First-principles data

[PBE+D4] C [Fd-3m], -0.75% equibiaxial strain in (111): ΔE vs. the undeformed cell = 2.544 meV/atom, mean in-plane stress σ_∥ (positive = tensile) = -9.786 GPa
[MACE-MPA-0 (machine-learned potential)] LaYGa2O6 [Fm-3m]: enthalpy of formation = -2.68 eV/atom
[LDA] Cs2AuInBr6 [Fm-3m]: lowest zone-center optical phonon frequency (negative if imaginary) = 25.43 1/cm
[r²SCAN] Ti2NbVN4 [C2/m], (100) biaxial strain, ε_∥ = +1.6%, ε_⊥ = 0: mean nearest-neighbour distance = 2.085 Å, shortest Nb–neighbor distance in the first coordination shell = 2.161 Å, maximum distance from Nb to its first-shell neighbors = 2.185 Å
[GGA-PBE] Co2NiSi6 [P-3m1]: density of states N(E) averaged over approximately E_F ± 0.2 eV = 0.230 states/eV per atom
[GW (G₀W₀@PBE)] InGa2N3 [I-4m2], -2% uniaxial strain along [001]: computed band gap = 1.50 eV
[GGA-PBEsol] Ge5Si [Imm2], -0.75% biaxial strain in the (001) plane: cell volume per atom = 22.1 A^3/atom
[GGA-PBEsol] TiBiRu2O6 [R3]: enthalpy of formation = -1.47 eV/atom
[LDA] CaMnBiBr [Pmm2] (remark: not the ground state; doubtful): density of states N(E) averaged over approximately E_F ± 0.2 eV = 0.206 states/eV per atom, degree of spin polarisation around E_F = -50.28 %
[WC] MgCu2 [I4/mmm], +3% uniaxial strain along [100], other dimensions held: density of states N(E) averaged over approximately E_F ± 0.2 eV = 0.314 states/eV per atom, average electron speed at the Fermi level = 10.53 10⁵ m/s, σ_uniaxial (tensile > 0) = 2.766 GPa
[PET-OMat-S (machine-learned potential)] Ba2TiSnO6 [Fm-3m]: lowest zone-center optical phonon frequency (negative if imaginary) = 117.8 1/cm
[r2SCAN+rVV10] In2Al4N3Sb3 [P3m1]: unit-cell edge length a = 3.214 Å, lattice parameter c = 24.93 Å, density = 5.545 g/cm^3, mean nearest-neighbour distance = 2.278 Å, shortest Sb–neighbor distance in the first coordination shell = 2.814 Å, maximum distance from Sb to its first-shell neighbors = 3.214 Å
[optB88-vdW] Ga2Se2Te [R3m]: lowest zone-center optical phonon frequency (negative if imaginary) = -59.95 1/cm
[GGA-PBEsol] LaCo2As2 [I4/mmm]: computed band gap = 0.00 eV
[HSE] BaZnOS [Cmcm], -2% [100] uniaxial strain: computed direct gap E_g,dir = 3.779 eV
[GGA-PBE] GeSi2O6 [C2], -0.75% equibiaxial strain in (001): ΔE vs. the undeformed cell = 0.581 meV/atom, mean in-plane stress σ_∥ (positive = tensile) = -0.578 GPa
[HSEsol] HfO2, freestanding sheet: conduction band minimum below the vacuum level = 2.64 eV
[GGA-PBEsol] CrMnB8 [C2/m], +1.5% equibiaxial strain in (001): density of states N(E) averaged over approximately E_F ± 0.2 eV = 0.181 states/eV per atom, degree of spin polarisation around E_F = 30.19 %, highest spin moment of any atom = 0.566 μ_B, ΔE vs. the undeformed cell = 5.661 meV/atom, mean in-plane stress σ_∥ (positive = tensile) = 8.645 GPa
[PBE+U] HoEuGa6 [P63/mmc]: cell volume per atom = 20.3 A^3/atom
[LDA] Sc2GaAl3N6 [Cm] (remark: doubtful): harmonic mean of the directional hole effective masses = 2.767 mₑ
[GGA-PBE] YHfFe2Co2 [Imm2]: unit-cell edge length a = 4.915 Å, cell length b = 5.155 Å, lattice parameter c = 6.999 Å, density = 9.308 g/cm^3, mean nearest-neighbour distance = 2.602 Å
[WC] ordered Mg0.75Cd0.125Zn0.125O [P2/m], +1% equibiaxial strain in (010): computed direct gap E_g,dir = 2.647 eV
[r²SCAN] Cu5NiSn2 [Pmm2], +2.4% [001] uniaxial strain: unit-cell edge length a = 4.258 Å, cell length b = 5.302 Å, lattice parameter c = 4.915 Å, density = 9.186 g/cm^3, mean nearest-neighbour distance = 2.595 Å, shortest Cu–neighbor distance in the first coordination shell = 2.559 Å
[GGA-PBEsol] ordered Ge0.4375Si0.5625 [Pm], +1.2% equibiaxial strain in (010): cell volume per atom = 21.7 A^3/atom
[r²SCAN] LiBe2Ge2 [P4/nmm]: cell volume per atom = 14.4 A^3/atom
[GGA-PBEsol] InWO3 [Pm-3m], relaxed from Pm-3m (remark: doubtful): density of states N(E) averaged over approximately E_F ± 0.4 eV = 0.253 states/eV per atom
[r²SCAN] ordered W0.5Mo0.5N [P63/mmc]: cell volume per atom = 10.0 A^3/atom
[GGA-PBEsol] PtPdNi2Si4 [Pm], [010] axis strained by +2.25%, remaining dimensions unchanged: mean nearest-neighbour distance = 2.332 Å, shortest Si–neighbor distance in the first coordination shell = 2.311 Å, maximum distance from Si to its first-shell neighbors = 2.776 Å
[PET-OMAD-S (machine-learned potential)] RePt9 [P-6m2], pressure: 6 GPa: cell volume per atom = 14.7 A^3/atom
[MACE-MPA-0 (machine-learned potential)] MoSn2 [I4/mmm]: lowest zone-center optical phonon frequency (negative if imaginary) = 82.18 1/cm
[GGA-PBE] RbTlBi2O4 [C2]: cell volume per atom = 23.6 A^3/atom
[PET-MAD-S 1.6 (machine-learned potential)] rutile GeO2 [P42/mnm], pressure: 6 GPa (remark: without LO-TO splitting): highest optical phonon frequency at Γ = 873 1/cm; vs experiment: GeO2 (rutile, P42/mnm) at ambient pressure: highest zone-centre phonon = 870 cm⁻¹ (B2g Raman)